hexagonal La2O3 (No. 164), Co_La defect, charge -1, spin 3/2, about C3v symmetry, nucleus: Co with 4 O at 2.00 to 2.08 Å, part of the defect and with the most spin by PBEsol on HSE06 geometries (remark: not checked against measurements) => e²Qq/h (⁵⁹Co) -132 MHz